Calculated properties

crystal  space group  system  functional  remark  result
CrWN2  Pmm2  -2% uniaxial strain along [010]  MACE-MPA-0 (machine-learned potential)  -  energy relative to the unstrained cell 5.457 meV/atom; uniaxial stress, positive in tension -9.714 GPa
rhombohedral TlBiSeTe  R3m  (0001) biaxial strain, ε = -2%  r²SCAN  -  energy relative to the unstrained cell 5.127 meV/atom; mean in-plane stress, positive in tension -1.222 GPa
brookite TiO2  Pbca  -1% uniaxial strain along [010]  Buckingham (force field)  -  energy relative to the unstrained cell 0.396 meV/atom; uniaxial stress, positive in tension -1.131 GPa
alpha-quartz SiO2  P3221  +3% uniaxial strain along [1-100], other dimensions held  PET-OMAD-S (machine-learned potential)  -  energy relative to the unstrained cell 2.858 meV/atom; uniaxial stress, positive in tension 2.429 GPa
Ru2CoNiAl4  Cmmm  -2% biaxial strain in the (001) plane  MACE-MPA-0 (machine-learned potential)  -  energy relative to the unstrained cell 11.28 meV/atom; mean in-plane stress, positive in tension -7.128 GPa
orthorhombic ordered Sn1.5Ge2.5C  Imm2  (001) biaxial strain, ε = -3%  GGA-PBE  -  energy relative to the unstrained cell 15.11 meV/atom; mean in-plane stress, positive in tension -3.341 GPa
TaNbCo4  P-6m2  +2% biaxial strain in the (0001) plane  GGA-PBEsol  doubtful  energy relative to the unstrained cell 11.30 meV/atom
monoclinic ordered TiSi0.5Ge0.5  P2_1/m  +1% equibiaxial strain in (001), other strain components zero  PET-OMat-S (machine-learned potential)  -  energy relative to the unstrained cell 3.048 meV/atom; mean in-plane stress, positive in tension 3.074 GPa